DFT results

DFT (PBEsol) predicts that rhombohedral RbK₄AuBi₂ (R3̄m) has a lowest zone-centre optic mode frequency (negative when imaginary) of 27.03 cm^-1. MS0 predicts that hexagonal ScRuGa (P6̄2m) has a DOS within ~0.2 eV of E_F of 0.519 states/eV per atom. DFT (PBEsol) predicts that monoclinic ZnHgSSe (Cc) has a B_0 of 63 GPa. PET-OMat-S (machine-learned potential) gives orthorhombic Sc₃Ru₂Au (Cmmm) a ΔH_f of -0.66 eV per atom. DFT (PBEsol) predicts that cubic ScNiCuAl (F4̄3m) has a ΔH_f of -0.52 eV per atom. DFT-LDA predicts that Ba2AuAlO4 (P4/mmm) has a calculated E_g (direct) of 1.916 eV. HSE06 hybrid DFT predicts that rhombohedral magnesium monosulfide (R3m) has a calculated E_g (direct) of 4.554 eV. MS-B86bl predicts that orthorhombic TiGe (Cmcm) (remark: doubtful) has a mean carrier speed at the Fermi energy of 2.775 10⁵ m/s. r2SCAN meta-GGA gives orthorhombic Mg₅SSe₄ (Immm) (at p = 8 GPa) a lowest zone-centre optic mode frequency (negative when imaginary) of 102.8 cm^-1, a lattice thermal conductivity at 300 K, averaged over x, y and z of 13.81 W/m·K and a mean phonon thermal conductivity κ_ph at 300 K, excluding phonon-isotope scattering of 14.29 W/m·K. evGW0@r2SCAN predicts that monoclinic Li₂Ba₂ZrS₅ (C2/m) (-1% equibiaxial strain in (001)) has a calculated band gap of 2.48 eV. HISS predicts that rhombohedral VMoF₆ (R3̄) (+2.25% uniaxial deformation along [112̄0]) has a calculated band gap of 3.75 eV. GFN1-xTB (tight binding) predicts that B2AsP (Cm) has a highest Γ-point phonon frequency of the simulation cell of 749.0 cm^-1 and a mixing enthalpy with respect to P63mc BAs and P63mc BP of 10.50 meV per atom. AM05 predicts that D022 VNi₃ (+1.5% equibiaxial strain in (001)) has a calculated band gap of 0.00 eV. r2SCAN meta-GGA gives trigonal GaAl₂P₃ (P3m1) (at p = 1.5 GPa) a volume of 20.1 Å3/atom. rVV10 predicts that trigonal Sn₂SSeTe₂ (P3m1) (+2% equibiaxial strain in (0001)) (remark: doubtful: it relaxed to a cell whose proportions differ from the given one's by over 8%) has a calculated band gap of 0.00 eV. r2SCAN meta-GGA predicts that Al5As2Sb3 (R-3m) (-2% biaxial strain in the (11-20) plane) has a unit-cell edge length c of 48.81 angstrom, a crystal density of 5.171 g/cm3, an average nearest-neighbor distance of 2.672 angstrom, a shortest bond length from Sb to its first coordination sphere of 2.785 angstrom, a first-shell Sb bond distance (max.) of 2.889 angstrom and an out-of-plane strain ε_⊥ for the (112̄0) orientation of 2.022 %.